Simulation summary

At the RPBE//rev-vdW-DF2 level, splitting of chemisorbed SiCl3OCH(CH3)2 into adsorbed SiCl2OCH(CH3)2 and a chlorine adatom on Si-terminated C54-type TiSi2(111) shows an energy of the transition state relative to the gas-phase reactant of 1.26 eV.